Computed values

Crystal, System, Theory, Remark, Result
wurtzite GaN co-doped with Mg (4.17% of cation sites) and Sn (4.17% of cation sites), "stress-free, one quasi-random Ga44Mg2Sn2N48 cell, single domain", HSE06 hybrid DFT, the same calculation in r2SCAN+rVV10 missed its lab check, "piezoelectric coefficient d33 3.0 pm/V; piezoelectric coefficient d31 -1.5 pm/V; piezoelectric coefficient d15 -3.2 pm/V; substrate-clamped piezoelectric response d33,f along c 2.21 pm/V"
"Si2H6 on the bare CoSi2(111) surface, terminated by a complete Si-Co-Si trilayer", "coverage 0.91 per nm², intact", rev-vdW-DF2, "not checked against measurements; at best metastable, as a reacted form is lower in r2SCAN+rVV10", "E_slab+ads − E_slab − E_ads,free -0.33 eV"